electron-impact cracking of TiF<sub>2</sub>(OH)<sub>2</sub> gas to TiF<sub>2</sub>(OH)⁺ + OH + 2e⁻ by CCSD(T)//ωB97X-D3(BJ) (remark: not checked against measurements) => thermochemical threshold energy at 0 K 13.26 eV